DFT results

[DFT (LDA)] LiZrRuAs (space group F-43m, No. 216): V/N = 14.3 Å^3/atom